Calculated properties

- P4/nmm PaAs2(001) on P-4m2 AlInAs2(100) [zincblende (110)]: r2SCAN+rVV10 (remark: this method failed a lab check: work of separation) interfacial work of separation 1.11 J/m²